First-principles data

alpha-quartz SiO2 in P3221, As on Si's site next to P on Si's site, charge +1, spin 1/2, about C1 symmetry, nucleus: O with 1 Si at 1.64 Å and 1 As at 1.72 Å, 1.72 Å from the atom with the most spin; hybrid DFT (HSE06) (remark: this charge is never the stable one); isotropic ¹⁷O hyperfine coupling a -65.8 MHz; axial ¹⁷O hyperfine coupling b (A∥ = a + 2b) -7.36 MHz; quadrupole coupling eQVzz/h of ¹⁷O -8.30 MHz; field-gradient asymmetry η 0.26; net spin on the atom (in its Voronoi cell) 0.041 electrons; net s spin on the atom (in its PAW sphere) 0.007 electrons
amorphous InGaZnO4 (cooled at 3 K/ps), Zn atom (neighbours O at 1.89, 1.94, 2.11 and 2.13 Å; nearest metal Ga at 2.73 Å; 3.78 Å from the defect) at an O vacancy (charge +2; the missing O was bonded to 2 Ga and 1 Zn; nearest metals Ga at 1.9 Å, Zn at 1.9 Å, Ga at 2.0 Å, Zn at 3.2 Å and Zn at 3.3 Å); r2SCAN ΔSCF (remark: not checked against measurements; a learned potential made the glass; without the cell's charged background, about 0.2 eV higher per unit of positive charge); core-level Zn 2p binding-energy shift (relative to its element's mean in the defect-free film) 0.72 eV
a-HfO2 (6.7 OH/nm²), reaction O-H* + HfCpCl3 → O-HfCl3* + CpH (HfCpCl3 = trichloro(cyclopentadienyl)hafnium), 1.19 nm² periodic slab, gas held at 10 Pa; transition-state theory on HSE06-D3(BJ)//r2SCAN+rVV10 (remark: r2SCAN+rVV10 missed its lab check on sticking probabilities; one patch of a glass that a learned potential made); log10 of the net rate per site in s⁻¹, ignoring competing reactions (150 °C) 0.5; log10 of the net rate per site in s⁻¹, ignoring competing reactions (250 °C) 2.9; log10 of the net rate per site in s⁻¹, ignoring competing reactions (350 °C) 3.9; log10 of the net rate per site in s⁻¹, ignoring competing reactions (450 °C) 4.0